Co5Pd [P4/mmm], (110) facet, 5.4 Å slab
functional: DFT (PBEsol)
density of states within about 0.2 eV of the Fermi energy: 1.434 states/eV per atom
largest single-site spin moment (m_max): 1.937 μ_B

BaIr2In5 [Immm], (010) facet, 11.8 Å slab
functional: DFT (PBEsol)
density of states within about 0.2 eV of the Fermi energy: 0.542 states/eV per atom

Pd5Au [C2/m], (010) facet, 8.3 Å slab
functional: optB88-vdW
remark: doubtful
density of states within about 0.2 eV of the Fermi energy: 1.972 states/eV per atom

Cr4Ga [I4/m]
functional: DFT (r2SCAN)
density of states within about 0.2 eV of the Fermi energy: 0.667 states/eV per atom